Formula & Space group & Case & Functional & Remark & Result \\
\hline
PbGeSi4N8 & I-4, no. 82 & [100], [001] shear strain component = +3% & GFN1-xTB (tight binding) & - & energy difference ΔE with respect to the unstrained lattice 3.030 meV atom⁻¹; shear component of the stress tensor 2.775 GPa \\
Cs4ZnCdSb2H2 & Pm, no. 6 & ε_[001] = -1%, uniaxial & PBEsol0 & - & calculated minimum direct band gap 2.570 eV \\
AlGaB4 & Fmm2, no. 42 & - & PBEsol & - & DOS within ~0.4 eV of EF 0.139 states/eV per atom; configurational energy (Immm ordering taken as zero) -4.937 meV atom⁻¹ \\
IrCoSi4 & R-3m, no. 166 & - & MACE-MPA-0 (machine-learned potential) & - & compression modulus 177 GPa \\
ZrPt6Ag & Amm2, no. 38 & - & r2SCAN & - & calculated density 17.77 g/cm³; ⟨dNN⟩ 2.799 Å; unit cell dimension a 7.975 Å; length of lattice vector b 5.669 Å; c 16.99 Å \\
TiRhPtCu & Pmmm, no. 47 & under 6 GPa pressure & HSE06 & - & DOS within ~0.2 eV of EF 0.142 states/eV per atom \\
Bi2O3 & P-421c, no. 114 & -0.5% (001) biaxial strain & r2SCAN & doubtful & hole conductivity effective mass (directional harmonic mean) 2.662 m₀ \\
Pd2CuSn & Pmma, no. 51 & - & PET-MAD-S 1.6 (machine-learned potential) & - & compression modulus 126 GPa \\
CsLaPb2O6 & P4/mmm, no. 123 & - & PBEsol & - & DOS within ~0.2 eV of EF 0.204 states/eV per atom \\
Hf2Mn2N & Cmmm, no. 65 & - & HSE06 & doubtful & frequency of the lowest Γ-point optical mode (negative values denote imaginary frequencies) 48.09 1/cm \\
Ti3RuZn2 & I4/mmm & I4/mmm order with 67% unlike pairs & PBEsol & - & E_f -0.34 eV atom⁻¹ \\
Ag4Cl2IBr & I-4 & - & r2SCAN & - & hole conductivity effective mass (directional harmonic mean) 0.720 m₀ \\
Li2CaMgCl6 & R3 & - & HSE06 & - & volume 21.8 Å³ per atom \\
InSn3 & I-42d, no. 122 & - & MACE-MPA-0 (machine-learned potential) & - & E_f 0.03 eV atom⁻¹ \\
Li2BiSbS2Cl4 & Amm2, no. 38 & - & r2SCAN+D3(BJ) & - & median optical transition energy 5.594 eV \\
double perovskite Cs2AgAsCl6 & Fm-3m & - & PBEsol & - & calculated density 4.032 g/cm³; ⟨dNN⟩ 2.741 Å; unit cell dimension a 10.29 Å; average of the 6 shortest interatomic distances from the As site 2.498 Å \\